Calculated properties

S8 Ta1 W3 [Pmm2], +1% isotropic strain within the (010) plane
functional: r2SCAN
N(E) within ~0.4 eV of EF: 0.197 states/eV per atom

Co2 Ni1 Ru1 Si8 [R3m]
functional: PBEsol
N(E) within ~0.4 eV of EF: 0.324 states/eV per atom

Cu2 Ni1 O3 [P42/mmc], uniaxial strain ∥ [110]: +2.4%
functional: AM05
N(E) within ~0.4 eV of EF: 0.630 states/eV per atom

InCuO [P2/c], +4.5% uniaxial strain along [100]
functional: PBEsol
N(E) within ~0.4 eV of EF: 0.246 states/eV per atom
ΔE vs. the undeformed cell: 2.419 meV atom⁻¹

C14 ZrMn2
functional: PBEsol
N(E) within ~0.4 eV of EF: 1.272 states/eV per atom
spin polarisation of the electronic states near the Fermi level: 13.64 %
highest spin moment of any atom: 0.866 μB

Mo1 N2 Zr1 [P-3m1], ordered, space group P-3m1, 62% unlike pairs
functional: PBEsol
N(E) within ~0.4 eV of EF: 0.410 states/eV per atom
E − E(P-3m1 order, 25% unlike pairs): -36.81 meV atom⁻¹

Pd8GeSi7 [Pm], on the lattice of Ni8GeSi7
functional: PBE
N(E) within ~0.4 eV of EF: 0.207 states/eV per atom

Al1 B2 In1 Sb4 [P-4m2]
functional: revPBE
N(E) within ~0.4 eV of EF: 0.102 states/eV per atom

Cu2 O4 Ti1 [Fd-3m], P = 10 GPa
functional: PBEsol
N(E) within ~0.4 eV of EF: 0.627 states/eV per atom
spin polarisation of the electronic states near the Fermi level: -77.25 %
highest spin moment of any atom: 0.627 μB

Si6C4SnGe [P1], +1% biaxial strain in the (001) plane
functional: optB88-vdW
N(E) within ~0.4 eV of EF: 0.206 states/eV per atom

C2 Nb1 Ta1 [P-6], +3% isotropic strain within the (0001) plane
functional: PBE
N(E) within ~0.4 eV of EF: 0.552 states/eV per atom

Al2 La3 O9 Ti1 [P4/mmm]
functional: PBE
N(E) within ~0.4 eV of EF: 0.162 states/eV per atom
spin polarisation of the electronic states near the Fermi level: 32.44 %

ZrGeTiSiS8 [I-4m2], at 10 GPa
functional: PW91
remark: doubtful
N(E) within ~0.4 eV of EF: 0.367 states/eV per atom

O3 S6 Se1 W2 [Cmmm]
functional: r2SCAN
N(E) within ~0.4 eV of EF: 0.418 states/eV per atom

Ti3C2Ge [P63/mmc]
functional: PBEsol
N(E) within ~0.4 eV of EF: 0.307 states/eV per atom

Ru3RhAl4 [P4/mmm], P4/mmm order with 33% unlike pairs
functional: LAK
remark: doubtful
N(E) within ~0.4 eV of EF: 0.519 states/eV per atom